First-principles data

| Crystal | Space group | Case | Functional | Result |
|---|---|---|---|---|
| hexagonal TaN | #187 | interstitial Li (Li_i) diffusion | r2SCAN | Li magnetic moment in the lowest-energy configuration 0 μB; ground-state relaxation volume 5.7 Å³; shortest Li-N distance in the lowest-energy state 1.74 Å |
| Hf | P63/mmc | Li migration by the interstitial mechanism | r2SCAN | Li magnetic moment in the lowest-energy configuration 0 μB; ground-state relaxation volume 13.4 Å³; shortest Li-Hf distance in the lowest-energy state 2.28 Å |